Compound & Space group & Case & Theory & Remark & Energy of substitution [eV] \\
\hline
Ga3AlN2P2 & Cm & C substituting for N (next to 4 Ga), 1 in 8 & r²SCAN+D4 & doubtful: it includes the strain energy of another functional's geometry & 2.15 \\
Sn$_{3}$GeO$_{8}$ & Immm, no. 71 & Sb substitutional on Sn (site 1 of 2), 1 in 6 & LDA & doubtful: it includes the strain energy of another functional's geometry & 1.56 \\
TiSn$_{3}$S$_{7}$Se & Cm, no. 8 & Al substitutional on Sn (next to 6 S), 1 in 6 & revTPSS & doubtful: it includes the strain energy of another functional's geometry & -0.69 \\
HfPtS$_{2}$Se$_{2}$ & Imm2, no. 44 & Bi substitutional on Hf, 1 in 4 & r²SCAN+D3(BJ)-ATM & doubtful: it includes the strain energy of another functional's geometry & 4.45 \\
Co3Ru & P63/mmc & Fe substituting for Ru, 1 in 6 & SevenNet-l3i5 (machine-learned potential) & - & -0.03 \\
TaNbTiSi$_{6}$ & P2, no. 3 & Ge substitutional on Si (next to 1 Nb, 5 Si, 1 Ta and 3 Ti), 1 in 24 & PBE & - & 0.39 \\
GeBi$_{2}$Te$_{4}$ & R-3m, no. 166 & Sb substitutional on Ge, 1 in 4 & TPSS & doubtful: it includes the strain energy of another functional's geometry & 0.56 \\
Hf$_{5}$TiN$_{6}$ & P-3m1, no. 164 & Zr substitutional on Hf (site 2 of 3), 1 in 20 & PBE & doubtful & -0.12 \\
LiBeIrCu & F-43m, no. 216 & Pt substitutional on Cu, 1 in 8 & r²SCAN+rVV10 & doubtful: it includes the strain energy of another functional's geometry & -0.93 \\
In2GaP2Bi & P3m1 & Ge substituting for Bi, 1 in 4 & vdW-DF-cx & doubtful: it includes the strain energy of another functional's geometry & -0.28 \\
rock-salt tin monophosphide & - & Bi substitutional on Sn, 1 in 16 & PET-OMat-S (machine-learned potential) & - & 0.34 \\
GeSb$_{2}$Se$_{2}$Te$_{2}$ & R3m, no. 160 & P substitutional on Te (next to 3 Sb), 1 in 8 & SevenNet-l3i5 (machine-learned potential) & doubtful: it includes the strain energy of another functional's geometry & 0.49 \\
Be$_{4}$PdZn & F-43m, no. 216 & Ni substitutional on Zn, 1 in 4 & PBE & - & -0.58 \\
Hf4TiN5 & I4/mmm & Zr substituting for Hf (site 2 of 2), 1 in 20 & r²SCAN & - & -0.05 \\
Mo$_{4}$SSe$_{7}$ & Pm, no. 6 & Sb substitutional on Se (site 5 of 7), 1 in 14 & LDA & doubtful: it includes the strain energy of another functional's geometry & 1.99 \\
SnSi$_{4}$C$_{5}$ & P3m1, no. 156 & Al substitutional on Si (site 1 of 4), 1 in 16 & PET-MAD-S 1.6 (machine-learned potential) & - & 0.86 \\
WO3 & Pm-3m & F substituting for O, 1 in 24 & PBE & doubtful & -1.56 \\
SiPCl & P1, no. 1 & Se substitutional on Cl, 1 in 10 & LDA & - & 0.66 \\
TaW3Si8 & P4/mmm & Mo substituting for W (site 2 of 2), 1 in 6 & PBEsol & - & -0.39 \\
Hf$_{2}$CSi & Pmn2$_{1}$, no. 31 & Al substitutional on Si, 1 in 8 & PBEsol & - & 0.71 \\
LaAlSi & I4$_{1}$md, no. 109 & Zn substitutional on Si, 1 in 10 & PBEsol & - & 0.88 \\
FeCoSi4 & R-3m & Ga substituting for Fe, 1 in 4 & PBEsol & doubtful: it includes the strain energy of another functional's geometry & 1.51 \\
InGa$_{3}$Te$_{2}$Se$_{2}$ & P3m1, no. 156 & Sn substitutional on Ga (next to 1 Ga and 3 Te), 1 in 12 & PBE+D3(BJ) & - & 1.04 \\
ZrPdSn & F-43m & Al substituting for Sn, 1 in 8 & PBE & - & 0.78 \\
InGa$_{2}$As$_{2}$Sb & P3m1, no. 156 & Se substitutional on Sb, 1 in 4 & LDA & - & -0.19 \\
GST (Ge$_{2}$Sb$_{2}$Te$_{5}$) & Cm, no. 8 & Bi substitutional on Sb (site 1 of 2), 1 in 8 & MS2 & doubtful: it includes the strain energy of another functional's geometry & -0.14 \\
Zr3N2 & R-3c & O substituting for N, 1 in 12 & PBEsol & - & -1.73 \\
nickel cobalt sulfide (NiCo$_{2}$S$_{4}$) & I4$_{1}$/amd, no. 141 & Cr substitutional on Ni, 1 in 4 & PBEsol & - & 0.59 \\
Cd$_{2}$ZnS$_{3}$ & P3m1, no. 156 & Al substitutional on Zn, 1 in 4 & PET-OMat-S+D3(BJ) (machine-learned potential) & - & 0.04 \\
InGa$_{4}$Al$_{2}$Sb$_{7}$ & P1, no. 1 & Ge substitutional on Al (site 2 of 2), 1 in 4 & MACE-MPA-0+D3(BJ) (machine-learned potential) & - & 0.78 \\
YSc$_{4}$GaN$_{6}$ & P2/m, no. 10 & Si substitutional on N (site 2 of 4), 1 in 12 & TPSS & doubtful: it includes the strain energy of another functional's geometry & 4.78 \\
IrCo$_{2}$NiSi$_{4}$ & Pm, no. 6 & Cu substitutional on Co (site 1 of 2), 1 in 8 & MACE-MPA-0 (machine-learned potential) & - & 1.24 \\